Simulation summary

When a C atom (in C6H18HfN3; bonded to 3 H and N; one of 6 alike) of the adsorbed product of the step O-H* + Hf(NMe2)4 → O-Hf(NMe2)3* + HNMe2 on hydroxyl-covered monoclinic ZrO2(001) with a bridging OH density of 7.5 × 10¹⁴ cm⁻² (areal coverage of 0.93 per square nanometer) is calculated with r2SCAN ΔSCF on r2SCAN+rVV10 geometries (remark: not checked against measurements; the product may have lower forms), the core-level C 1s binding-energy shift relative to C bonded to 3 H and N in gaseous Hf(NMe2)4, a mean over 8 such atoms is -0.59 eV, the initial-state C 1s binding energy shift vs. C bonded to 3 H and N in gas-phase Hf(NMe2)4, mean of 8 such atoms is 0.35 eV and the C 1s core-level shift, final-state (screening) term, referenced to the average over 8 C bound to 3 H and N in gaseous TDMAH is -0.94 eV.
When a C atom (in a molecule with no bond to the surface; bonded to H and 2 C; one of 5 alike) of intact adsorbed PhSH on amorphous SiO2 with a surface Si-CH3 density of 4.1 nm⁻² (areal coverage of 0.69 per square nanometer) is calculated with r2SCAN ΔSCF on r2SCAN+rVV10 geometries (remark: not checked against measurements; one small patch, and a learned potential made the glass), the core-level C 1s binding-energy shift (relative to C bonded to H and 2 C in gaseous PhSH, a mean over 5 such atoms) is -1.12 eV, the initial-state part of the C 1s shift (relative to C bonded to H and 2 C in gaseous PhSH, a mean over 5 such atoms) is -0.23 eV and the final-state (screening) part of the C 1s shift (relative to C bonded to H and 2 C in gaseous PhSH, a mean over 5 such atoms) is -0.89 eV.
When a C atom (in C12H33HfN4; bonded to 3 H and N; C-N 1.46 Å; one of 3 alike) of reacted Hf(NEtMe)4 (turned into C12H33HfN4 (with H from the slab, on Hf and O)) on HfO2(-111) (monoclinic, hydroxylated, 2.3 terminal OH + 2.3 bridging OH + 2.3 H2O per nm²) (areal coverage of 0.76 per square nanometer) is calculated with PBEsol ΔSCF on r2SCAN+rVV10 geometries (remark: not checked against measurements; other products may be lower), the carbon 1s core-electron binding-energy shift relative to C bonded to 3 H and N in gaseous Hf(NEtMe)4, averaged over 4 such atoms is -0.61 eV.